First-principles data

With r2SCAN ΔSCF on r2SCAN+rVV10 geometries, we obtain for an N atom (bonded to 2 C and Si) of intact adsorbed SiMe2(NMe2)2 on bare Al(111) (coverage 0.91 per nm²) (remark: its lab check passed, but had no case like this; the hole is probably overscreened in this small cell; a charge-transfer final state, so the main line may lie higher) a core-level N 1s binding energy (from the Fermi level, calibrated to one measured line) of 400.30 eV.
With DD-PBE0 on HSE06 geometries, we obtain for a pair made of a vacant N site and Al-site Sc in wurtzite aluminum nitride (space group P63mc) (charge +2, spin 1/2, about Cs symmetry, nucleus: Al with 4 N at 1.86 to 1.91 Å, 6.17 Å from the atom with the most spin, mean of 2 alike) a quadrupole coupling eQVzz/h of ²⁷Al of -3.54 MHz and a net spin on the atom (in its Voronoi cell) of 0.003 electrons.
With r2SCAN+rVV10 on r2SCAN geometries, we obtain for an extra Ni atom in borophosphosilicate glass with three B and two P to 14 Si (charge 0, mean over cells) (remark: not checked against measurements; the glass is a bond-switching model; an electronic state is unsure) a barrier to migrate 10 Å from its lowest site of 1.78 eV.
Calculations on AlEt3 adsorbed on bare GaAs(110) (adsorbed as the whole molecule, 0.74 per square nanometre) with RPBE-D3//r2SCAN+rVV10 (remark: the same calculation in r2SCAN+rVV10 missed its lab check; partly dissociated, with a bond stretched by over 18%; counts from the monomer, though the vapour can be largely dimers) yield an adsorption energy (negative if bound) of -1.24 eV.